First-principles data

[PET-MAD-S 1.6 (machine-learned potential)] Ca2SF2 (space group #164): volume = 17.3 Å³ per atom
[HSE] Ca2BiS (space group R-3m), (11-20) surface, 4.0 Å film (remark: doubtful): theoretical band gap = 0.67 eV
[r²SCAN] Co2RhFe3 (110) (space group #123), d_slab = 8.1 Å: net magnetic moment = 2.28 μB per atom
[LDA] MgPd4Sn2 (space group R-3m), (0001) surface, 21.7 Å film: density of states within about 0.2 eV of the Fermi level = 0.462 states/eV per atom
[LDA] NbMo2VSe8 (space group #187), As_Se (site 4 of 4), 1 out of 24: largest spin moment on one atom = 0.654 μB
[GGA-PBEsol] Pb2K2O3 (space group #199), neutral V_K, 28-atom cell, μ_i = μ_i(pure element): formation energy = 3.07 eV
[r²SCAN] InYSe3 (100) (space group #11), d_slab = 20.9 Å: electron affinity = 3.87 eV
[HISS] Co2Pd3Ni3 (space group Cm) (remark: doubtful: the cells may be in different spin or electronic states, so their differences needn't come from the stated change): density of states within about 0.4 eV of the Fermi level = 0.250 states/eV per atom, spin polarisation near the Fermi level = -16.69 %, largest spin moment on one atom = 2.245 μB
[HSE] Pt3RhNb4 (110) (space group #123), d_slab = 5.9 Å: density of states within about 0.2 eV of the Fermi level = 0.607 states/eV per atom
[r²SCAN] AlCaGeO4F (space group #15): bulk modulus = 124 GPa
[r²SCAN] Sr5AgO6 (space group C2/m), neutral O vacancy (site 1 of 2), 36-atom cell, from the pure elements: formation energy = 2.18 eV
[PET-OMAD-S (machine-learned potential)] V5TaC6 (space group #12), neutral Vac_V (site 3 of 3), 36-atom cell, μ_i = μ_i(pure element): formation energy = 4.53 eV
[optB88-vdW] Al2Cu2Co3 (space group #160), Ir_Co (site 1 of 3), 16.7% Ir doping: density of states within about 0.4 eV of the Fermi level = 0.887 states/eV per atom, spin polarisation near the Fermi level = -38.11 %, net spin moment of the cell = 6.819 μB, largest spin moment on one atom = 1.667 μB
[r²SCAN] Cd5MgTe6 (space group #115), P_Te (site 1 of 3), 1 out of 12 (remark: doubtful): net spin moment of the cell = 0.430 μB, largest spin moment on one atom = 0.074 μB
[BEEF-vdW] Ga4Co2Zr3 (010) (space group #12), d_slab = 8.1 Å: theoretical band gap = 0.00 eV
[r2SCAN+SOC] CuHfGe2 (space group #129), Ti_Hf, 1 out of 8: density of states within about 0.4 eV of the Fermi level = 0.361 states/eV per atom